Computed values

Crystal & Space group & Functional & Average electron effective mass [m_0] \\
\hline
Rb2CaThTe4 (rubidium calcium thorium telluride) & P2/m, #10 & DFT (r2SCAN) & 0.72 \\
MnZn3Se4 (manganese zinc selenide) & P-42m, #111 & HISS & 0.17 \\